CuGaSSe (Cc) by PBE+U → calculated E_g 0.84 eV [experiment: CuGaSSe (I-42d): optical gap 1.92 eV (temperature not clearly stated, probably 77 K, absorption)]
GeSi3 (P3m1) by PBEsol → volume 20.6 Å³/atom
indium gallium aluminum phosphide (In2GaAl2P5) (Cm), -1% equibiaxial strain in (010) by GFN1-xTB (tight binding) → volume 23.0 Å³/atom
iridium platinum nickel silicide (IrPt2NiSi4) (Pm) by PET-OMat-S (machine-learned potential) → ΔE_f -0.64 eV atom⁻¹
AlBP2 (P-3m1) by PBE+D3(BJ) → DOS near E_F (about ±0.2 eV) 0.300 states/eV per atom
BaCaYAsO6 (F-43m) by MACE-MPA-0 (machine-learned potential) → volume 13.6 Å³/atom
calcium selenide (CaSe2) (I4/mmm) by PBEsol+D3 → wavenumber of the lowest-lying optical phonon at the Brillouin zone centre (negative if imaginary) -36.22 cm-1
In4TeSe2S (R3m) by LDA → volume 28.4 Å³/atom